First-principles data

Calculations on a C atom (bonded to 3 H and C; one of 2 alike) of intact adsorbed acetone on clean (0001) surface of cobalt (surface coverage 1.19 nm⁻²) with RPBE ΔSCF on r2SCAN+rVV10 geometries (remark: not checked against measurements) yield a core-level C 1s binding-energy shift (relative to C bonded to 3 H and C in gaseous acetone, after adding the adsorbate-free surface's work function) of -1.78 eV. Calculations on Fe on La's site in hexagonal La2O3 (P-3m1) (charge +1, spin 3, about Cs symmetry, nucleus: La with 7 O at 2.31 to 2.68 Å, 5.97 Å from the atom with the most spin) with DD-PBE0 on HSE06 geometries yield a site spin magnetisation (Voronoi-cell integration) of 0.012 electrons. Calculations on an O atom (bonded to 3 Ga; 2.63 Å from the defect) at an O vacancy holding two H (charge 0; as two H on metals; the missing O was bonded to 3 Ga; nearest metals Ga at 1.9 Å, Ga at 1.9 Å, Ga at 2.1 Å, Ga at 3.1 Å and Ga at 3.6 Å) in amorphous indium-gallium oxide (1:5 In:Ga) with r2SCAN meta-GGA (remark: not checked against measurements; a learned potential made the glass; with the core hole its sign may differ) yield an initial-state chemical shift of the O 1s binding energy from its mean in the defect-free film of 0.04 eV and an initial-state oxygen 1s core-electron binding energy minus that of the same atom without the defect of 0.17 eV. Calculations on Co(tmeda)Cl2 adsorbed on Si-terminated CoSi2(111) precovered with 6.1 Co per nm² (1.49 nm² cell, tmeda: tetramethylethylenediamine) with rev-vdW-DF2 (remark: an adsorbed state may be short-lived) yield a q_ads (Bader) of -0.37 e, an adsorption-induced work function change of -1.14 eV and a highest harmonic vibrational frequency of the adsorbate of 3066 cm^-1. With harmonic transition-state theory on optB88-vdW//rev-vdW-DF2, we obtain for the reaction Rh(CH2CHCH2)(CO)2* → Rh(CO)2* + CH2CHCH2* on Al/Rh-terminated RhAl(110) precovered with 15.8 Rh per nm² (1.01 nm² cell) (remark: the same calculation in rev-vdW-DF2 missed its lab check on clean surfaces' barriers; it may split as it lands; the saddle is mainly another motion than the bond's breaking; may be too fast, as any rise to the separated fragments isn't counted) a decadic logarithm of the forward rate coefficient in s⁻¹ at 200 °C of -0.6, a decadic logarithm of the forward rate coefficient in s⁻¹ at 300 °C of 1.7 and a decadic logarithm of the forward rate coefficient in s⁻¹ at 400 °C of 3.3. With harmonic transition-state theory on rev-vdW-DF2, we obtain for the reaction SiH4* + Cl* → SiH3* + HCl* on Si-terminated PtSi(011) (axes b < a < c) precovered with 6.3 Cl per nm² (1.58 nm² surface supercell) (remark: this method missed its lab check on clean surfaces' barriers; the surface itself rearranges; only an estimate, as no saddle converged) a base-10 logarithm of the per-site reverse rate constant in s⁻¹ at 300 °C and unit coverages of 4.8. Calculations on a manganese atom occupying a silicon lattice site in zinc-blende Si₀.₅Ge₀.₅ (an ordered alloy, charge -1, spin 2, about Cs symmetry, nucleus: Si with 4 Ge at 2.37 to 2.41 Å, 3.95 Å from the atom with the most spin, mean of 3 alike) with r2SCAN on HSE06 geometries (remark: may be spin-contaminated; the isotropic part lacks core polarization) yield a ²⁹Si Fermi contact term of -7.22 MHz and a b(²⁹Si) (A∥ = a + 2b) of -0.59 MHz. With r2SCAN meta-GGA, we obtain for the cubic zirconium monocarbide (210) surface (Fm3̄m) (15.8 Å thick slab, stepped cleavage, 4.71 × 10.54 Å surface cell, Zr atom 0.98 Å below the topmost atom) a partial charge from Bader analysis of 1.96 e and a minimum Zr-C distance of 2.215 angstrom. With r2SCAN meta-GGA, we obtain for a Zn atom (bonded to 4 O; 3.59 Å from the defect) at an O vacancy with one H 2.3 Å away (charge +1; as H on metal; the missing O was bonded to 1 In, 1 Ga and 1 Zn; the metals nearest to the vacant site are In at 2.1 Å, Zn at 2.4 Å, Ga at 3.3 Å, In at 3.5 Å and Zn at 3.7 Å) in amorphous InGaZnO4 of low density (5.24 g/cm³) (remark: such values missed their lab check; a learned potential made the glass; includes a lasting rearrangement of the glass) a ⁶⁷Zn C_Q of -31.1 MHz and a ηQ of 0.64. Calculations on V on In's site in wurtzite InN (P63mc) (charge +2) with r2SCAN meta-GGA yield a nearest-neighbor V–N distance of 1.85 angstrom, a radial force constant of the shortest V–N pair of 11.8 eV/Å², a 2nd to 4th shortest V–N interatomic distance of 1.86 angstrom and a k_stretch(V–N) for the 2nd–4th closest N atoms to V of 11.1 eV/Å². With r2SCAN ΔSCF on r2SCAN+rVV10 geometries, we obtain for an F atom (bonded to C; F-C 1.38 Å; one of 2 alike) of intact adsorbed hexafluorobutadiene on bare alpha-Al₂O₃ (0001) (surface coverage 0.73 nm⁻²) (remark: not checked against measurements) a core-level F 1s binding-energy shift relative to F bonded to C in gaseous C₄F₆, F-C 1.31 Å of -3.69 eV, an initial-state part of the F 1s shift (relative to F bonded to C in gaseous C4F6, F-C 1.31 Å) of -2.69 eV and a final-state (screening) part of the F 1s shift (relative to F bonded to C in gaseous C4F6, F-C 1.31 Å) of -1.00 eV. Calculations on a hafnium atom occupying a gallium lattice site in β-gallia (defect with net charge +1 on a six-coordinate (octahedral) Ga site) with HSE06 (partly with r2SCAN force constants) + T-matrix (remark: not checked against measurements; the defect's scattering is probably a little low; a charged defect's resonance can depend on the cell's size) yield a minimum resonant phonon-scattering frequency, sharp or broad, from the phase shifts δ(ω) of 2.5 THz. With HSE06 on r2SCAN geometries, we obtain for a Zn atom (bonded to 4 O at 1.92 to 2.06 Å) in amorphous gallium-zinc oxide (1:2 Ga:Zn) (non-defective cell, melt-quench realization 6) (remark: such values missed their lab check; a learned potential made the glass) a ⁶⁷Zn C_Q of 19.0 MHz. With HSE06 on r2SCAN+rVV10 geometries, we obtain for polar o-ZrO₂ with 6.25% of the cations replaced by La and 1.56% of the O sites left vacant as compensation ((111) layer under equibiaxial strain of -3%, one Zr₃₀La₂O₆₃ special quasi-random cell, domain-wall-free switching with interchange of spacer and polar sublayers) (remark: not checked against measurements) a ΔEsw (switching barrier) of 38.7 meV per formula unit. With r2SCAN meta-GGA, we obtain for hexagonal zinc(II) oxide (P6₃mc) (wurtzite phase, at a fixed hydrostatic pressure of −2 GPa) a cell parameter a of 3.255 angstrom and a c lattice constant of 5.242 angstrom. Calculations on an ordered monolayer of the phosphonic acid C18H39O3P (R-PO(OH)2 → RPO3H* + H*, R = octadecyl, H* on a surface anion) on bare rutile TiO₂(110) with rev-vdW-DF2 (remark: not checked against measurements; sensitive to the slab's thickness; a small difference, which magnifies errors; at one density or more, not every molecule is bonded to the surface; at one density or more, protons moved, so the layer isn't quite the equation's product) yield a ΔE per added molecule (3.49 → 5.23 molecules/nm², ΔE < 0 favorable) of -2.1 eV.